DFT results

Crystal; Method; Remark; Minimum energy thermochemically required for the reaction at 0 K [eV]
the gas-phase ion-pair formation e⁻ + Al(nPr)Cl2 → AlCl2⁻ + nPr⁺ (rearranged) + e⁻; CCSD(T)//ωB97X-D3(BJ); not checked against measurements; 8.33
dissociative (e,2e) reaction of gas-phase OsO2F2 leading to neutral OsO2F and the F⁺ ion; B2GP-PLYP-D3(BJ)//ωB97X-D3(BJ); not checked against measurements; 20.76
gas-phase ion-pair formation e⁻ + SiEtF2 → SiF2⁻ + C2H5⁺ + e⁻; ωB97M-V//ωB97X-D3(BJ); not checked against measurements; 9.25
gas-phase dissociative electron attachment e⁻ + RhCp(CO)(PF3) → RhCp(CO) + PF3⁻; B2GP-PLYP-D3(BJ)//ωB97X-D3(BJ); "not checked against measurements; a ground state's spin is unsure"; 2.98
gas-phase ion-pair formation e⁻ + PH2Me → PH2⁻ + CH3⁺ + e⁻; B2GP-PLYP-D3(BJ)//ωB97X-D3(BJ); not checked against measurements; 11.59
gas-phase dissociative electron attachment e⁻ + AlMe2(SiH3) → AlMe(SiH3)⁻ + CH3; PBE0-D3(BJ)//ωB97X-D3(BJ); not checked against measurements; 2.05
gas-phase dissociative ionization e⁻ + SiMe3(NHtBu) → SiMe3 + NHtBu⁺ (rearranged) + 2 e⁻; PBE0-D3(BJ)//ωB97X-D3(BJ); not checked against measurements; 9.09
gas-phase dissociative electron attachment e⁻ + InCl2(NEtMe) → InCl(NEtMe) + Cl⁻; r2SCAN-D4//ωB97X-D3(BJ); not checked against measurements; 0.02
the gas-phase dissociative ionization e⁻ + SnF3(NH2) → SnF3⁺ + NH2 + 2 e⁻; ωB97M-V//ωB97X-D3(BJ); not checked against measurements; 13.25
dissociative (e,2e) reaction of gas-phase IrOF3 leading to neutral IrF3 and the O⁺ ion; r2SCAN-D4//ωB97X-D3(BJ); not checked against measurements; 18.11
LaS(g) + e⁻ → La(g) + S⁻(g); r2SCAN-D4//ωB97X-D3(BJ); "not checked against measurements; includes a large, rough spin-orbit shift; an atom's spin-orbit lowering may be too small"; 3.58
gas-phase dissociative electron attachment e⁻ + AsCl2(NHMe) → AsCl2 + NHMe⁻; CCSD(T)//ωB97X-D3(BJ); not checked against measurements; 2.40